| Crystal | Space group | Functional | Net spin moment (with spin-orbit coupling) [μB per formula unit] |
|---|---|---|---|
| Y10Al3Sb3 | P-62m | r²SCAN | 1.14 |